Relaxed structures from a DFT study of the Ga vacancy at the Ga core of the 30° Shockley partial in GaSb (F-43m)

They can include metastable forms and reference structures, such as a clean host or a free molecule. Learned potentials proposed many of the starting structures, and made any amorphous part.

The defect in the dipole's cell (Ga287Sb288, net moment 1 μB), relaxed in r2SCAN:
575
Lattice="23.1983 -21.2788 1.0439 21.9976 21.2788 -0.9209 0 0 17.3492" pbc="T T T"
Sb 13.513 10.187 -0.385
Ga 31.083 11.047 -0.309
Ga 16.037 11.067 -0.252
Sb 18.605 6.642 -0.194
Sb 26.138 6.618 -0.153
Ga 21.117 7.515 -0.157
Ga 28.634 7.498 -0.21
Sb 28.595 10.15 -0.225
Sb 21.085 10.171 -0.179
Ga 23.593 11.047 -0.172
Sb 16.058 13.735 -0.23
Ga 18.583 14.608 -0.153
Ga 26.09 14.586 -0.17
Sb 23.719 3.084 -0.062
Ga 18.675 3.988 -0.117
Ga 26.216 3.964 -0.083
Sb 23.589 13.704 -0.141
Sb 26.116 17.242 -0.095
Sb 18.64 17.267 -0.07
Ga 21.166 18.156 -0.04
Sb 21.354 -0.447 0.087
Sb 29.052 -0.425 0.104
Ga 23.849 0.431 0.079
Ga 16.463 0.45 0.066
Ga 21.503 -3.099 0.202
Sb 14.019 -0.483 0.152
Ga 31.618 0.455 0.152
Ga 14.037 -3.146 0.304
Ga 29.088 -3.079 0.296
Sb 31.692 -7.497 0.442
Ga 11.61 -6.831 0.496
Ga 34.199 -6.533 0.547
Sb 11.627 -4.217 0.504
Sb 34.222 -3.847 0.476
Sb 9.082 -7.596 0.638
Ga 6.605 -3.134 0.765
Ga 36.759 -2.912 0.86
Sb 6.645 -0.455 0.925
Ga 4.207 0.479 1.034
Sb 44.571 -0.456 1.175
Sb 36.712 -0.216 1.191
Ga 42.088 0.449 1.235
Sb 4.565 3.12 1.294
Ga 7.122 3.988 1.369
Ga 37.255 4.062 1.548
Sb 7.18 6.649 1.476
Sb 37.359 6.699 1.63
Sb 34.926 2.878 1.743
Ga 9.716 7.502 1.693
Sb 12.361 3.045 1.831
Ga 32.383 7.53 1.805
Sb 32.351 10.177 1.831
Ga 12.252 11.106 1.756
Sb 14.811 6.638 1.865
Sb 29.899 6.624 1.946
Sb 17.307 10.185 1.93
Sb 10.364 -0.676 2
Ga 14.868 3.978 1.953
Ga 29.972 3.967 2.005
Sb 22.377 6.626 2.021
Ga 17.328 7.524 1.958
Ga 24.88 7.502 2.012
Sb 24.843 10.156 1.993
Ga 27.343 11.033 1.951
Ga 19.824 11.058 1.986
Sb 19.834 13.718 2.016
Sb 27.331 13.685 1.979
Ga 22.346 14.598 2.037
Sb 19.947 3.094 2.075
Sb 27.483 3.079 2.085
Ga 22.451 3.971 2.09
Sb 22.395 17.255 2.119
Ga 24.903 18.15 2.101
Sb 25.159 -0.453 2.236
Ga 27.664 0.423 2.205
Ga 22.764 -17.264 2.333
Sb 17.614 -0.449 2.294
Ga 12.733 0.436 2.263
Ga 20.103 0.444 2.253
Sb 20.262 -18.162 2.356
Sb 22.835 -14.608 2.419
Ga 25.345 -13.722 2.434
Ga 22.834 -6.638 2.442
Sb 22.777 -3.984 2.378
Ga 17.756 -3.103 2.398
Ga 25.283 -3.106 2.387
Sb 33.031 -0.254 2.361
Ga 17.853 -13.709 2.474
Sb 17.856 -11.058 2.51
Sb 25.373 -11.063 2.47
Ga 20.354 -10.174 2.467
Ga 27.887 -10.178 2.521
Sb 20.331 -7.52 2.454
Sb 27.888 -7.517 2.5
Ga 15.315 -6.664 2.532
Sb 15.274 -4.009 2.481
Sb 30.388 -3.955 2.492
Ga 30.404 -6.617 2.584
Ga 10.335 -3.266 2.61
Ga 32.866 -2.909 2.558
Sb 32.94 -11.096 2.688
Ga 12.851 -10.228 2.652
Sb 12.836 -7.584 2.688
Sb 35.462 -7.491 2.743
Ga 7.826 -6.721 2.821
Sb 7.84 -4.077 2.879
Ga 37.984 -6.611 2.954
Sb 38.023 -3.935 3.015
Ga 8.106 0.451 2.986
Ga 40.571 -3.1 3.139
Sb 3.043 -0.46 3.208
Sb 40.731 -0.432 3.345
Ga 0.569 0.456 3.267
Ga 38.233 0.5 3.28
Sb 8.433 3.066 3.524
Sb 38.521 3.145 3.675
Ga 33.665 3.996 3.816
Ga 36.113 7.538 3.821
Ga 11 3.884 3.923
Sb 10.995 6.575 3.894
Sb 33.627 6.652 3.949
Ga 13.515 7.504 4.007
Sb 13.514 10.185 3.952
Ga 31.097 11.044 4.015
Sb 18.599 6.634 4.143
Ga 28.641 7.508 4.114
Sb 28.601 10.161 4.108
Ga 16.031 11.081 4.08
Sb 16.043 13.755 4.095
Sb 16.154 3.091 4.165
Sb 31.208 3.073 4.176
Ga 18.669 3.977 4.222
Ga 26.215 3.965 4.24
Sb 26.146 6.62 4.178
Ga 21.112 7.511 4.18
Sb 21.085 10.168 4.156
Ga 23.594 11.048 4.164
Sb 23.601 13.707 4.192
Ga 18.57 14.612 4.18
Ga 26.106 14.592 4.164
Sb 26.154 17.251 4.237
Ga 31.338 0.395 4.255
Sb 23.721 3.085 4.269
Sb 18.621 17.274 4.26
Ga 21.144 18.158 4.295
Sb 28.854 -0.466 4.431
Sb 21.401 -0.45 4.407
Ga 16.297 0.446 4.432
Ga 23.89 0.434 4.389
Sb 23.998 -18.161 4.494
Ga 19.021 -17.263 4.542
Ga 26.519 -17.262 4.515
Ga 21.512 -3.104 4.536
Sb 13.794 -0.477 4.544
Sb 19.084 -14.607 4.628
Sb 26.594 -14.606 4.607
Ga 21.583 -13.72 4.595
Sb 21.6 -11.063 4.633
Ga 24.107 -10.182 4.635
Sb 24.09 -7.526 4.621
Ga 19.075 -6.647 4.625
Sb 19.019 -3.993 4.564
Sb 26.55 -3.996 4.582
Ga 14.011 -3.127 4.644
Ga 29.061 -3.113 4.618
Ga 29.118 -13.727 4.678
Sb 29.154 -11.063 4.704
Ga 16.602 -10.192 4.691
Sb 16.581 -7.54 4.685
Ga 26.601 -6.651 4.652
Sb 14.116 -11.102 4.785
Ga 31.678 -10.181 4.83
Sb 31.691 -7.506 4.779
Ga 11.548 -6.657 4.841
Sb 34.212 -3.891 4.771
Ga 34.208 -6.572 4.885
Sb 11.524 -3.985 4.855
Sb 9.074 -7.585 4.971
Ga 6.667 -3.149 5.095
Ga 36.762 -3.098 5.211
Sb 6.913 -0.481 5.203
Ga 4.412 0.45 5.324
Sb 37.088 -0.438 5.536
Sb 44.458 -0.45 5.511
Ga 41.963 0.457 5.562
Sb 4.595 3.108 5.62
Ga 7.137 3.979 5.687
Sb 7.19 6.643 5.801
Ga 37.36 4.061 5.896
Ga 34.802 0.692 6.017
Sb 37.359 6.7 5.98
Ga 9.722 7.498 6.024
Sb 34.843 3.286 6.096
Ga 32.377 7.52 6.142
Ga 12.253 11.096 6.096
Sb 12.325 3.026 6.188
Sb 14.8 6.622 6.208
Sb 32.351 10.17 6.162
Ga 14.851 3.954 6.298
Ga 29.943 3.981 6.323
Sb 29.888 6.633 6.282
Ga 17.32 7.515 6.293
Ga 24.883 7.499 6.344
Sb 17.303 10.18 6.258
Sb 24.842 10.153 6.329
Ga 27.342 11.027 6.288
Ga 19.822 11.054 6.318
Sb 19.835 13.715 6.341
Sb 27.326 13.678 6.322
Sb 19.953 3.093 6.41
Sb 27.462 3.081 6.422
Ga 22.455 3.97 6.425
Sb 22.38 6.625 6.355
Ga 22.349 14.598 6.365
Sb 22.402 17.256 6.438
Ga 24.911 18.156 6.421
Ga 20.13 0.443 6.549
Sb 17.648 -0.454 6.565
Sb 25.107 -0.46 6.595
Sb 32.545 -0.468 6.561
Ga 27.589 0.429 6.572
Sb 20.237 -18.164 6.698
Ga 22.749 -17.267 6.672
Sb 22.768 -3.989 6.721
Ga 17.758 -3.108 6.722
Ga 25.271 -3.112 6.728
Sb 22.823 -14.61 6.757
Ga 17.855 -13.706 6.814
Ga 25.334 -13.721 6.774
Sb 25.365 -11.064 6.808
Ga 20.351 -10.176 6.808
Sb 20.326 -7.523 6.799
Sb 27.878 -7.527 6.838
Ga 22.827 -6.643 6.784
Sb 15.277 -4.014 6.8
Sb 30.362 -3.982 6.833
Ga 12.574 0.421 6.764
Sb 17.853 -11.057 6.854
Ga 27.882 -10.186 6.862
Ga 15.32 -6.669 6.856
Ga 30.397 -6.644 6.923
Ga 32.896 -3.102 6.909
Sb 32.941 -11.101 7.025
Ga 12.85 -10.233 6.951
Sb 12.838 -7.591 6.951
Sb 35.466 -7.504 7.091
Ga 10.307 -3.263 7.134
Ga 7.82 -6.733 7.164
Ga 37.991 -6.638 7.314
Sb 7.818 -4.092 7.252
Sb 38.027 -3.969 7.405
Ga 40.574 -3.111 7.487
Sb 3.083 -0.451 7.457
Ga 0.599 0.457 7.524
Ga 7.941 0.476 7.489
Sb 10.293 -0.67 7.747
Sb 40.719 -0.444 7.738
Ga 38.222 0.49 7.852
Sb 8.396 3.088 7.88
Sb 38.506 3.141 8.066
Sb 10.985 6.581 8.236
Ga 36.11 7.567 8.174
Ga 10.979 3.895 8.272
Ga 33.608 4.047 8.345
Sb 33.617 6.691 8.316
Ga 13.51 7.502 8.346
Sb 13.515 10.18 8.291
Ga 31.085 11.04 8.344
Sb 28.595 10.15 8.447
Ga 16.039 11.061 8.418
Sb 16.063 13.727 8.437
Sb 16.175 3.089 8.502
Sb 31.16 3.115 8.516
Sb 18.606 6.643 8.478
Sb 26.136 6.618 8.518
Ga 21.119 7.514 8.516
Ga 28.632 7.499 8.462
Sb 21.085 10.17 8.492
Ga 23.593 11.046 8.501
Sb 23.589 13.704 8.529
Ga 18.587 14.601 8.514
Ga 26.09 14.585 8.502
Sb 23.715 3.083 8.611
Ga 18.678 3.987 8.557
Ga 26.21 3.965 8.588
Sb 26.116 17.241 8.575
Sb 18.648 17.26 8.592
Ga 21.171 18.155 8.625
Ga 23.842 0.43 8.747
Ga 16.468 0.45 8.742
Ga 31.313 0.474 8.711
Sb 24.005 -18.163 8.818
Ga 26.528 -17.267 8.837
Sb 14.023 -0.483 8.827
Sb 28.851 -0.463 8.754
Sb 21.349 -0.449 8.76
Ga 19.016 -17.267 8.891
Sb 26.598 -14.61 8.934
Ga 21.578 -13.724 8.936
Sb 19.005 -3.986 8.905
Sb 26.547 -3.995 8.918
Ga 21.5 -3.102 8.877
Sb 19.076 -14.61 8.972
Ga 29.124 -13.74 9.008
Sb 21.6 -11.067 8.972
Sb 29.154 -11.073 9.04
Ga 16.594 -10.184 9.032
Ga 24.106 -10.184 8.975
Sb 16.567 -7.532 9.027
Sb 24.091 -7.528 8.959
Ga 26.602 -6.651 8.991
Ga 19.062 -6.641 8.965
Ga 14.038 -3.147 8.978
Ga 29.059 -3.113 8.967
Sb 14.096 -11.063 9.126
Sb 31.687 -7.514 9.122
Ga 31.678 -10.189 9.168
Ga 11.61 -6.833 9.169
Ga 34.207 -6.585 9.229
Sb 11.628 -4.218 9.178
Sb 34.226 -3.902 9.156
Sb 9.083 -7.601 9.302
Ga 6.606 -3.136 9.437
Ga 36.773 -3.036 9.583
Sb 6.644 -0.457 9.592
Ga 4.206 0.478 9.696
Sb 44.571 -0.455 9.82
Ga 42.09 0.451 9.872
Sb 36.907 -0.384 10.021
Sb 4.566 3.118 9.965
Ga 7.122 3.986 10.042
Sb 7.179 6.647 10.151
Ga 37.314 4.059 10.281
Sb 37.355 6.696 10.322
Ga 9.716 7.497 10.368
Ga 12.255 11.093 10.435
Sb 12.362 3.044 10.506
Sb 34.833 3.216 10.506
Sb 14.812 6.637 10.542
Ga 32.355 7.574 10.49
Sb 32.342 10.209 10.503
Ga 14.869 3.977 10.629
Sb 29.887 6.633 10.628
Ga 17.33 7.522 10.632
Sb 17.308 10.183 10.603
Ga 27.344 11.032 10.626
Sb 10.363 -0.677 10.674
Ga 29.948 3.978 10.719
Sb 22.379 6.626 10.696
Ga 24.884 7.5 10.69
Sb 24.844 10.155 10.667
Ga 19.826 11.056 10.658
Sb 19.836 13.715 10.688
Sb 27.33 13.684 10.652
Ga 22.348 14.597 10.709
Sb 19.95 3.095 10.752
Sb 27.465 3.084 10.769
Ga 22.455 3.971 10.77
Sb 22.396 17.254 10.789
Ga 24.904 18.149 10.771
Sb 25.121 -0.457 10.925
Sb 32.511 -0.441 10.897
Ga 12.733 0.435 10.938
Ga 20.113 0.446 10.934
Ga 27.606 0.431 10.916
Sb 20.259 -18.166 11.031
Ga 22.764 -17.266 11.003
Sb 17.622 -0.446 10.972
Sb 22.831 -14.611 11.093
Ga 25.342 -13.727 11.108
Sb 25.367 -11.069 11.146
Ga 20.351 -10.176 11.143
Sb 20.328 -7.523 11.13
Ga 22.829 -6.641 11.119
Sb 22.77 -3.987 11.055
Ga 17.758 -3.1 11.074
Ga 25.274 -3.11 11.069
Ga 17.849 -13.707 11.158
Sb 17.853 -11.057 11.188
Ga 27.882 -10.19 11.197
Sb 27.874 -7.531 11.176
Ga 15.316 -6.66 11.207
Sb 15.276 -4.005 11.156
Sb 30.348 -3.987 11.178
Ga 32.856 -3.064 11.245
Ga 12.852 -10.222 11.331
Ga 30.39 -6.646 11.264
Ga 10.335 -3.267 11.283
Sb 32.94 -11.102 11.366
Sb 12.836 -7.579 11.363
Sb 35.475 -7.508 11.43
Ga 34.813 0.704 11.36
Ga 7.828 -6.727 11.49
Ga 38.006 -6.651 11.643
Sb 7.84 -4.081 11.55
Sb 38.063 -3.991 11.722
Ga 8.101 0.449 11.659
Ga 40.61 -3.124 11.817
Sb 3.047 -0.461 11.869
Ga 0.575 0.456 11.923
Sb 40.883 -0.468 12.033
Ga 38.416 0.401 12.112
Sb 8.431 3.064 12.198
Sb 38.544 3.088 12.382
Ga 36.118 7.557 12.517
Ga 10.998 3.882 12.597
Sb 10.995 6.573 12.57
Sb 13.515 10.182 12.633
Ga 33.637 4.166 12.673
Sb 33.597 6.774 12.657
Ga 13.514 7.502 12.684
Ga 31.094 11.053 12.7
Sb 16.155 3.092 12.841
Sb 18.6 6.636 12.819
Ga 28.641 7.51 12.807
Sb 21.085 10.17 12.832
Sb 28.6 10.162 12.788
Ga 23.595 11.049 12.839
Ga 16.036 11.067 12.761
Sb 16.054 13.734 12.787
Ga 26.105 14.592 12.839
Sb 31.221 3.089 12.865
Ga 18.671 3.978 12.899
Ga 26.219 3.965 12.938
Sb 26.147 6.621 12.86
Ga 21.114 7.512 12.856
Sb 23.6 13.708 12.868
Ga 18.58 14.599 12.86
Sb 18.637 17.255 12.946
Sb 26.151 17.253 12.912
Sb 23.725 3.087 12.953
Ga 21.155 18.152 12.973
Sb 28.829 -0.454 13.124
Sb 21.409 -0.446 13.097
Ga 16.298 0.447 13.108
Ga 23.901 0.436 13.098
Ga 31.304 0.411 13.094
Sb 24 -18.161 13.163
Ga 19.023 -17.268 13.22
Ga 26.522 -17.262 13.186
Sb 19.022 -3.988 13.24
Ga 21.514 -3.099 13.215
Sb 13.795 -0.475 13.219
Sb 19.086 -14.611 13.305
Sb 26.596 -14.605 13.281
Ga 21.585 -13.722 13.271
Sb 21.601 -11.064 13.308
Ga 24.106 -10.181 13.311
Sb 24.09 -7.525 13.297
Ga 19.079 -6.641 13.301
Ga 26.6 -6.648 13.33
Sb 26.548 -3.993 13.26
Ga 14.01 -3.125 13.319
Ga 29.057 -3.102 13.316
Ga 29.12 -13.725 13.352
Sb 29.157 -11.061 13.379
Ga 16.607 -10.179 13.369
Sb 16.585 -7.53 13.361
Sb 14.123 -11.087 13.464
Ga 31.682 -10.177 13.506
Sb 31.698 -7.501 13.456
Ga 11.547 -6.652 13.516
Sb 11.523 -3.981 13.53
Sb 34.245 -3.873 13.471
Sb 9.072 -7.578 13.649
Ga 34.217 -6.558 13.556
Ga 6.665 -3.152 13.769
Ga 36.822 -3.065 13.891
Sb 6.906 -0.483 13.877
Ga 34.923 0.692 13.884
Ga 4.402 0.45 14
Sb 44.523 -0.459 14.192
Sb 37.232 -0.454 14.316
Ga 42.054 0.456 14.255
Sb 4.592 3.108 14.295
Ga 7.135 3.979 14.362
Sb 7.19 6.644 14.476
Ga 37.36 4.047 14.581
Sb 37.373 6.69 14.656
Ga 9.722 7.501 14.698
Sb 34.887 3.202 14.759
Ga 12.252 11.11 14.771
Sb 12.323 3.026 14.863
Sb 14.8 6.622 14.884
Ga 32.366 7.559 14.867
Sb 17.305 10.177 14.941
Sb 32.346 10.2 14.86
Ga 14.849 3.954 14.974
Ga 29.973 3.967 15.03
Sb 22.38 6.627 15.032
Sb 29.894 6.626 14.969
Ga 17.32 7.514 14.971
Ga 24.883 7.501 15.025
Sb 24.842 10.155 15.005
Ga 27.341 11.03 14.967
Ga 19.824 11.053 14.998
Sb 19.837 13.713 15.027
Sb 27.324 13.681 14.998
Ga 22.35 14.597 15.044
Sb 19.953 3.096 15.087
Sb 27.484 3.08 15.113
Ga 22.455 3.973 15.106
Sb 22.402 17.255 15.122
Ga 24.911 18.156 15.1
Sb 17.647 -0.452 15.242
Sb 32.79 -0.354 15.194
Ga 20.128 0.445 15.23
Ga 22.76 -17.262 15.344
Sb 25.152 -0.449 15.298
Ga 27.654 0.429 15.316
Sb 20.256 -18.16 15.371
Sb 22.832 -14.606 15.432
Ga 25.341 -13.714 15.448
Sb 22.776 -3.982 15.397
Ga 17.759 -3.105 15.397
Ga 25.279 -3.103 15.411
Ga 12.57 0.421 15.439
Ga 17.858 -13.702 15.489
Sb 17.86 -11.052 15.527
Sb 25.372 -11.056 15.483
Ga 20.356 -10.17 15.483
Ga 27.889 -10.174 15.536
Sb 20.332 -7.517 15.474
Sb 27.891 -7.513 15.512
Ga 15.321 -6.664 15.531
Ga 22.833 -6.636 15.461
Sb 15.278 -4.01 15.475
Sb 30.39 -3.949 15.508
Ga 12.85 -10.222 15.628
Sb 12.839 -7.582 15.626
Ga 30.408 -6.613 15.595
Ga 32.909 -3 15.57
Sb 32.942 -11.097 15.701
Sb 35.464 -7.487 15.77
Ga 7.82 -6.732 15.845
Ga 10.306 -3.262 15.809
Sb 7.816 -4.091 15.929
Ga 37.993 -6.635 15.994
Sb 38.035 -3.971 16.09
Sb 3.09 -0.451 16.146
Ga 40.582 -3.116 16.164
Ga 0.609 0.457 16.225
Ga 7.935 0.475 16.165
Sb 10.289 -0.669 16.421
Sb 40.824 -0.458 16.413
Ga 38.349 0.439 16.594
Sb 8.393 3.088 16.555
Sb 38.543 3.124 16.732
Ga 36.113 7.574 16.837
Ga 10.976 3.896 16.946
Sb 10.984 6.583 16.911
Ga 33.719 3.983 17.04
Sb 33.646 6.647 16.983
Ga 13.508 7.507 17.021
Sb 16.172 3.089 17.177
Sb 31.239 3.093 17.194
Sb 24.007 -18.16 17.497
Ga 26.529 -17.264 17.514
Ga 19.024 -17.258 17.56
Sb 19.092 -14.603 17.642
Sb 26.6 -14.607 17.609
Ga 21.589 -13.715 17.61
Sb 21.609 -11.059 17.646
Ga 24.115 -10.173 17.649
Sb 24.105 -7.516 17.633
Ga 19.065 -6.639 17.639
Sb 19.008 -3.984 17.579
Sb 26.574 -3.974 17.591
Ga 29.126 -13.734 17.683
Sb 29.158 -11.066 17.714
Ga 16.598 -10.181 17.704
Sb 16.57 -7.529 17.701
Ga 26.617 -6.632 17.665
Sb 14.101 -11.058 17.795
Ga 31.68 -10.176 17.841
